Calculated properties

Calculations on magnesium indium gallium fluoride (MgInGaF6) (P312) with r2SCAN yield an rms thermal displacement of Mg atoms parallel to c at 298 K of 0.141 angstrom, a root mean square atomic displacement (Mg, ⊥ c, 298 K) of 0.103 angstrom, an rms thermal displacement of In atoms parallel to c at 298 K of 0.183 angstrom, a root mean square atomic displacement (In, ⊥ c, 298 K) of 0.178 angstrom, an rms thermal displacement of Ga atoms parallel to c at 298 K of 0.131 angstrom and a root mean square atomic displacement (Ga, ⊥ c, 298 K) of 0.099 angstrom.
With r2SCAN, we obtain for LaCoNiAs2 (I-4m2) an energy above hull (E_hull) of 43 meV atom⁻¹.
With r2SCAN, we obtain for the 197Au Mössbauer spectrum of Pd8AuZn2 (C2/m) a quadrupole splitting ΔE_Q of Au of 0.29 mm/s, a V_zz(Au) of 2.61 ×10²¹ V/m² and an Au quadrupolar asymmetry parameter η_Q of 0.52.
Calculations on CsNp(PO4)2 (P-3) (T/K = 300) with r2SCAN yield a percentage share of four-phonon interactions in the scattering of heat-conducting phonons of 17 and a percentage of lattice thermal conductivity from wave-like tunnelling of 12.
With r2SCAN, we obtain for zabuyelite (dilithium carbonate) (T/K = 300) a phonon thermal conductivity of 10 W/m-K, a κ_lat without phonon-isotope scattering of 11 W/m-K, a κ_L at 100 nm grain size of 7.4 W/m-K, a thermal diffusivity due to phonons of 4.0 mm²/s and a heat-capacity-weighted relative anharmonic linewidth (% of phonon frequency) of 2.2. In experiments on it, the thermal conductivity is 1.463 W/(m K) (solid).
With r²SCAN + spin-orbit coupling, we obtain for intermetallic Ti4MnGa3 (Pmm2) an orbital contribution to the Mn magnetic moment with spins oriented along the a axis of 0.005 μ_B and an orbital magnetic moment of manganese with spins along the b axis of 0.006 μ_B.
With r2SCAN, we obtain for MgUB2O7 (Pbcm) (T/K = 600) a percentage share of four-phonon interactions in the scattering of heat-conducting phonons of 15 and a percentage of lattice thermal conductivity from wave-like tunnelling of 26.
Calculations on SrAu2SiTe4 (I222) with r²SCAN+rVV10 yield a size of the Au NMR quadrupolar coupling C_Q of 472 MHz and an Au NQR frequency ν_NQR (highest line) of 236 MHz.
Calculations on C at the O position in Y6SeO12 (R-3) (18f site at (0.03, 0.23, 0.4), in equilibrium with the host's decomposition products) with r²SCAN with HSE06 band edges (remark: further charges may be stable) yield a defect formation energy at the valence band maximum (q = +4) of 1.68 eV.
With r²SCAN+rVV10, we obtain for Pnma Ni2Ge(100) on top of I-42d SiO2(110) a shortest nearest-neighbour distance across the interface of 2.03 angstrom and a dipole-induced potential shift at the interface of 0.95 eV.
With r²SCAN with HSE06 band edges, we obtain for La vacancy in Ca2LaNbO6 (Pc) a charge-state transition level (2+/+) referenced to the VBM of 0.98 eV.
With r²SCAN shifted to the HSE06 gap, we obtain for Ba2CdReO6 (Fm-3m) an index of refraction at 589 nm of 0.59.
Calculations on chromium gallium carbide (P63/mmc) with r²SCAN + spin-orbit coupling yield a Cr orbital magnetic moment (spin quantization axis along c) of -0.009 μ_B, a Ga orbital magnetic moment (spin quantization axis along c) of -0.002 μ_B and an orbital contribution to the Ga magnetic moment with spins oriented along the a axis of 0.000 μ_B.
Calculations on V2RhPt (P4/mmm) with r2SCAN (remark: The state that began with all its spins parallel has lost its moments, and lies 12 meV per spin above this order in r2SCAN, which is far less than parallel spins do in the model. So its spins don't follow the model, and none of these values can be relied on) yield a Weiss temperature θ_W of -330 K.
With HSE06, we obtain for Cl at the O position next to Sr at the Zr position in baddeleyite (zirconium(IV) oxide) a charge-state transition level (4+/3+) referenced to the VBM of 0.33 eV, a charge-state transition level (4+/3+) under the CBM of 4.96 eV, a charge-state transition level (-/2-) referenced to the VBM of 5.07 eV and a charge-state transition level (-/2-) under the CBM of 0.22 eV.
With r²SCAN+rVV10, we obtain for strontium gold antimonide (SrAuSb) (P63/mmc) a V_zz(Au) of 39.8 ×10²¹ V/m² and an Au quadrupolar asymmetry parameter η_Q of 0.00.
With r2SCAN, we obtain for intermetallic YTi (Pbcm) (remark: The state that began with all its spins parallel has lost its moments, and lies 41 meV per spin above this order in r2SCAN, which is far less than parallel spins do in the model. So its spins don't follow the model, and none of these values can be relied on) a critical temperature for antiferromagnetic order of 368 K and a magnetic ordering temperature in the mean-field approximation of 549 K.
With r²SCAN with HSE06 band edges, we obtain for V on InGaAs2(001) (remark: this method failed a lab check: a barrier's change between two contacts on one III–V crystal; this method failed a lab check: a barrier's change between two nitrides or other such compounds on Si or Ge) a Schottky barrier to the conduction band of 0.03 eV.
With r²SCAN + spin-orbit coupling, we obtain for lanthanum iron cobalt boride (LaFeCo3B) (P6/mmm) a magnetic anisotropy constant K of -1.71 MJ/m³ and a magneto-crystalline anisotropy energy E_MCA of -0.21 meV per magnetic atom.
Calculations on holes in bismuth indium telluride (Bi3InTe6) (R3m) with HSE06 + spin-orbit coupling yield a thermoelectric power (TEP) at 300 K with doping of 1e+18 per cubic centimetre of -3 uV/K and a thermoelectric power (TEP) at 300 K with doping of 1e+21 per cubic centimetre of 42 uV/K.
Calculations on CaAl2SiN4 (Pmn21) with r2SCAN yield a maximum Pockels coefficient r_max of 0.38 pm/V, a max. electro-optic FOM (n³r) of 3.59 pm/V and a largest n³r divided by the dielectric constant along the field of 0.39 pm/V.
With r2SCAN, we obtain for nickel gold phosphide (Ni3AuP8) (R-3) a V_zz(Au) of -0.89 ×10²¹ V/m² and an Au quadrupolar asymmetry parameter η_Q of 0.00.
Calculations on Sn2Sb2Te5 (P-3m1) with r²SCAN + spin-orbit coupling (remark: The undoped crystal's own electrons and holes change the coefficient by 10 μV/K or more up to 10¹⁸ per cm³ at 300 K, up to 10¹⁹ at 600 K and up to 10²⁰ at 900 K, and the second set's often at heavier doping and lower temperature too. Those values hang on the gap, and on giving electrons and holes the same relaxation time. r2SCAN usually makes a gap too narrow. HSE06 gives these bands a gap of 0.15 eV) yield a Seebeck coefficient along a at zero doping and T = 900 K of 86 uV/K.
Calculations on lanthanum iron aluminum sulfide (La3FeAlS7) (P63) with r2SCAN yield a minimum spin-wave velocity of 0.84 km s⁻¹.